Calculated properties

When NbSi5C6 (P3m1) is calculated with MACE-MPA-0 (machine-learned potential), the enthalpy of formation is -0.17 eV per atom.
We ran r2SCAN on Hg2BrI (I4mm) and found that its enthalpy of formation is -0.51 eV per atom.
When InScO₃ (Pm3̄m) is calculated with SevenNet-0 (machine-learned potential), the enthalpy of formation is -1.82 eV per atom.
When RuCoPt2Si8 (P2/m) is calculated with PET-OMat-S (machine-learned potential), the enthalpy of formation is -0.43 eV per atom.
We ran rev-vdW-DF2 on SnGe2Sb2S6 (R3m) (remark: doubtful: the reference from which the result counts may be unsound) and found that its enthalpy of formation is -0.34 eV per atom.
We ran r2SCAN+rVV10 on PbZnSnSe4 (I-4) and found that its enthalpy of formation is -0.46 eV per atom.
When TaScMg₂O₆ (Pmm2) is calculated with PBEsol (remark: doubtful: it includes the strain energy of another functional's geometry), the enthalpy of formation is -2.74 eV per atom.
We ran PET-OMat-S (machine-learned potential) on β-cobalt aluminide and found that its enthalpy of formation is -0.61 eV per atom. As measured, it has a formation enthalpy of -26.4 kcal/mol (CsCl type).
When GeSi₅C₅Sn (P3) is calculated with PBE, the enthalpy of formation is 0.10 eV per atom.
We ran PBEsol on Bi₄AuGd₂ (P4̄m2) and found that its enthalpy of formation is -0.62 eV per atom.
When a two-dimensional crystal of FeVCl₆ is calculated with SevenNet-l3i5 (machine-learned potential), the enthalpy of formation is -1.03 eV per atom.
When GeSi3C3Sn (P3m1) is calculated with PBEsol (remark: doubtful: it includes the strain energy of another functional's geometry), the enthalpy of formation is 0.01 eV per atom.